First-principles data

We ran r²SCAN+rVV10 on regular In–O bond near the interface between amorphous InGaZnO4 and amorphous Al2O3 on top of it (3.3 Å into the amorphous InGaZnO4 from interface 2, total charge 0, reaction: In-O + H2O → In-OH + H-O) (remark: one path at one site in one model; may include a change elsewhere in the stack; not checked against measurements) and found that its E_IS − E(site⁰) − E(H2O, gas) is -0.68 eV and its energy of the transition state with respect to the neutral site plus free H2O is -0.11 eV. We ran r²SCAN+rVV10 on AlMe2(OiPr) adsorbed on AlN(0001), with NH2 on three in four of the top Al atoms and NH3 on the rest (adsorbed without dissociation, 1.00/nm²) (remark: the slab has an unscreened polarization field) and found that its surface distortion energy is 0.78 eV, its deformation energy of the adsorbate is 0.89 eV, its interaction energy of the deformed adsorbate and surface is -3.20 eV and its nonlocal dispersion component of E_ads is -0.51 eV. When an In atom (with a share of the trapped electrons; neighbours O at 2.14 and 2.43 Å; nearest metal Ga at 3.01 Å; 2.57 Å from the defect) at interstitial H (charge -1; as a hydroxyl; nearest metals Ga at 2.4 Å, Ga at 2.4 Å, In at 2.6 Å, In at 2.6 Å and Ga at 3.0 Å) in amorphous 1:3:2 indium-gallium-zinc oxide is calculated with r²SCAN ΔSCF (remark: not checked against measurements; a learned potential made the glass; it may ionize in a larger cell; metals trap two of the electrons, and in HSE06 such forms are almost never as stable as charge +1; without the cell's charged background, about 0.2 eV higher per unit of positive charge), the ΔE_B(In 3d) with respect to the pristine-film In average is -0.58 eV. We ran r²SCAN on an O atom (bonded to 3 In; 3.93 Å from the defect) at interstitial H (charge -1; as H on metal; nearest metals In at 1.9 Å, In at 2.0 Å, In at 2.9 Å, In at 3.0 Å and In at 3.2 Å) in non-crystalline In2O3 (remark: not checked against measurements; a learned potential made the glass; usually not the lowest form at this charge; without the cell's charged background, about 0.2 eV higher per unit of positive charge; with the core hole its sign may differ) and found that its initial-state O 1s binding energy relative to the average for oxygen in the defect-free film is -0.64 eV and its initial-state O 1s core-level shift (CLS) from the same atom's binding energy in the pristine structure is -0.19 eV. When a Ga atom (bonded to 4 O; to 5 O without the defect; 2.44 Å from the defect) at an O vacancy (charge +2; the missing O was bonded to 1 In and 2 Ga; nearest metals Ga at 2.4 Å, Zn at 2.7 Å, Ga at 2.7 Å, In at 2.8 Å and Zn at 2.8 Å) in amorphous InGaZnO4 (cooled at 3 K/ps) is calculated with r²SCAN (remark: not checked against measurements; a learned potential made the glass; without the cell's charged background, about 0.2 eV higher per unit of positive charge; with the core hole its sign may differ), the initial-state Ga 1s binding energy relative to the average for gallium in the defect-free film is 0.47 eV and the initial-state Ga 1s core-level shift (CLS) from the same atom's binding energy in the pristine structure is 0.22 eV. When dissociation of adsorbed SiI3CH3 into SiI2CH3* and I* on Si-terminated t-MoSi2(112) (tetragonal) is calculated with rev-vdW-DF2, the r(Si···I) of the scissile bond in the transition structure is 2.83 Å, the magnitude of the imaginary frequency at the transition state in the rigid-slab approximation is 70 cm^-1, the net QTAIM charge on the adsorbate in the transition state is -0.35 e and the ZPE difference between transition state and initial state is -0.04 eV. When the reaction Ru(EtCp)2 → Ru(EtCp)* + EtCp* (Ru(EtCp)2 = bis(ethylcyclopentadienyl)ruthenium) at a full inhibitor layer of iodoethane (bound by EtI → C2H5* + I*; 2.7 per nm²), less one molecule per cell, on bare Cu(111) (1.48 nm² cell) is calculated with optB88-vdW//r²SCAN+rVV10 (remark: not checked against measurements; an unconfirmed saddle; the inhibitors move aside, over an unknown barrier), the transition-state level, with the zero of energy at the separated reactants is 1.18 eV, the activation energy E_a referenced to the adsorbed state is 2.42 eV and the TS energy on the inhibited surface relative to that on the uninhibited surface, each at its best site is 1.41 eV. We ran HSE06 on polar orthorhombic (Pca21) HfO2 with Mg on 6.25% of the cation sites and compensating vacancies on 3.12% of the O sites (stress-free, one Hf30Mg2O62 SQS, monodomain, 1 = long axis, 3 = polarization direction with fluorite as the nonpolar reference) (remark: not checked against measurements) and found that its stiffness coefficient C11 is 355 GPa, its stiffness coefficient C22 is 395 GPa, its stiffness coefficient C33 is 407 GPa, its stiffness coefficient C23 is 129 GPa, its stiffness coefficient C13 is 103 GPa and its stiffness coefficient C12 is 135 GPa. When a C dangling bond (backed by three Si) with added OH near the interface of SiO2 on the polar faces of 4H-SiC (in the 4H-SiC, 1.0 Å away from interface 2 with SiO2, C face (000-1)) is calculated with r²SCAN (remark: one site in one model; this method missed its lab check), the relaxed O-H bond length, charge 0 is 0.969 Å, the O-H stretch harmonic vibrational frequency in the 0 charge state is 3593 cm^-1, the O-H stretching-mode wavenumber including anharmonicity, charge state 0 is 3354 cm^-1, the harmonic O-D stretch wavenumber at charge state 0 is 2616 cm^-1 and the anharmonic O-D stretch wavenumber at charge state 0 is 2489 cm^-1. When the aqueous cleavage of the Si-O bond of SiF2-O in the ring SiF2O(SiH2O)3 (a cluster model of SiO2) by acid hydrolysis with H3O⁺ (associative pathway, 3 additional explicit waters, etchant concentration 1 mol/L) is calculated with LC-ωPBE-D3(BJ)/SMD//B3LYP-D4 (remark: this method missed its lab check; probably too high, as the hydronium must stay beside the bond), the G(reactant complex) − G(separated reactants) at 25 °C is 39.5 kJ mol⁻¹, the G_rel of the 1st TS (forming Si–O bond, 25 °C, zero at separated reactants) is 79.5 kJ mol⁻¹, the Gibbs free energy of the first intermediate (adduct) relative to the separated reactants at 25 °C is 68.6 kJ mol⁻¹, the free energy of the hydrogen-transfer transition state TS2 with respect to the isolated reactants at 25 °C is 79.0 kJ mol⁻¹, the Gibbs free energy of the second intermediate (adduct) relative to the separated reactants at 25 °C is 71.9 kJ mol⁻¹ and the ΔG(TS3, H transfer) vs. separated reactants at 25 °C is 75.5 kJ mol⁻¹. We ran rev-vdW-DF2 on atomic Si adsorbed on Ni/Si-terminated NiSi(111) precovered with 7.8 O per nm² (1.16 nm² surface supercell) (remark: this method missed its lab check on clean surfaces; the surface itself rearranges; the layer rearranges into a lower form than its reference; the layer has a lower arrangement that the search missed; the search may have missed a lower arrangement of the layer) and found that its formation energy relative to SiH4(g) and H2(g) is -0.85 eV and its shift in adsorption energy vs. the clean surface (positive if weaker) is -0.15 eV. We ran rev-vdW-DF2//r²SCAN+rVV10 on C2H5 adsorbed on hydroxylated α-Al2O3(0001), with 15.3 bridging OH per nm² (coverage 0.73 per nm², intact) (remark: not checked against measurements) and found that its energy of adsorption, negative when adsorption is favorable is -0.29 eV. When the reaction [C4H7O2]* + HfCl4 → Cl* + [C4H7O2]HfCl3 at a full inhibitor layer of butanoic acid (bound by nPrCOOH + NH2* → C4H7O2* + NH3; 4.3 per nm²), less one molecule per cell, on amorphous Si3N4 with 4.3 NH2 and 4.3 NH per nm² (1.16 nm² cell, gas at 10 Pa) is calculated with transition-state theory on rev-vdW-DF2//r²SCAN+rVV10 (remark: not checked against measurements; an unconfirmed saddle; its edge-sharing tetrahedra may be unusually reactive; one patch of a glass that a learned potential made; the slab has a lower form; with estimated vibrations), the log10(r_net / s⁻¹) per site at 150 °C, competing reactions neglected is -8.8, the log10(r_net / s⁻¹) per site at 250 °C, competing reactions neglected is -6.3 and the log10(r_net / s⁻¹) per site at 350 °C, competing reactions neglected is -5.4. When B substituting for one Si atom at a depth of 3.1 Å in Si-terminated C54 TiSi2(111) (unit cell with a < b < c, B leaves the site during geometry optimization) is calculated with r²SCAN+rVV10 on rescaled rev-vdW-DF2 geometries (remark: the same calculation in rev-vdW-DF2 missed its lab check on pure metals; the clean surface is partly reconstructed), the E_form(B_Si) with respect to BH3(g) − 3/2 H2(g) and solid Si is 0.44 eV and the energy of segregation from the corresponding site 4.4 Å deep to this site (negative if favorable) is 0.03 eV. When a free-standing (011) slab of nonpolar orthorhombic (Pbcn) HfO2 with 12 cation layers (indexing cell: 4.9 × 5.7 × 5.2 Å, adsorbates: none) is calculated with r²SCAN+rVV10 (remark: not checked against measurements), the mean metal–ligand bond distance ⟨d⟩ in metal layer 1 numbered from the surface and averaged over the two faces is 2.010 Å, the mean metal–ligand bond distance ⟨d⟩ in metal layer 2 numbered from the surface and averaged over the two faces is 2.059 Å, the mean metal–ligand bond distance ⟨d⟩ in metal layer 3 numbered from the surface and averaged over the two faces is 2.087 Å, the mean metal–ligand bond distance ⟨d⟩ in metal layer 4 numbered from the surface and averaged over the two faces is 2.079 Å, the mean metal–ligand bond distance ⟨d⟩ in metal layer 5 numbered from the surface and averaged over the two faces is 2.079 Å and the mean metal–ligand bond distance ⟨d⟩ in metal layer 6 numbered from the surface and averaged over the two faces is 2.082 Å. We ran RPBE on r²SCAN geometries on Ti incorporated on the Mo sublattice (TiMo) in MoN [Pnma] (chemical potentials bounded by the elemental phases or spontaneous vacancy formation, competing compounds not considered) (remark: not checked against measurements; the perfect host can distort, which makes this less sure) and found that its defect formation energy of dissolved Ti, Mo-rich chemical potentials, bulk Ti reference is -2.32 eV and its defect formation energy of dissolved Ti, N-rich chemical potentials, bulk Ti reference is -2.76 eV.